DFT results

## SrBi2O6 [P63/mcm]
r2SCAN + spin-orbit coupling results
intrinsic a-axis thermopower at 900 K: -870 μV/K
c-axis Seebeck coefficient αc (undoped, T = 900 K): -447 μV/K

## cubic MnAlCr4S8 [F-43m, cubic], at 600 K
DFT (r2SCAN) results
remark: metallic, and in good metals electrons carry most of the heat; the lattice part leaves out scattering by electrons, so may be too high
lattice thermal conductivity κL: 4.6 W/(m·K)
lattice thermal conductivity κ_pure of isotopically pure material: 4.6 W/(m·K)
lattice thermal conductivity of a polycrystal with 100 nm grains: 2.9 W/(m·K)
thermal diffusivity α (lattice only): 2.1 mm²/s
isochoric volumetric heat capacity: 2.21 MJ/(m³ K)
mode-heat-capacity-weighted average anharmonic linewidth as a percentage of frequency: 2.0